Computed values

According to r2SCAN + SOC, MnNi12Sb3 in P4/mmm has a MAE/V of 0.19 MJ/m³, a magnetic anisotropy ΔE of 0.12 meV per magnetic atom, an anisotropy field of 1.2 T, a κ (magnetic hardness) of 1.25 and a theoretical maximum energy product of 30 kJ/m³.

As measured, AgIO3 (Pca21) has a band gap of 3.4 eV (approximate value). According to G0W0@HSE06, silver iodate (AgIO3) in Pca21 (geometry optimized at the r²SCAN+rVV10 level) has a theoretical min. direct gap of 5.00 eV.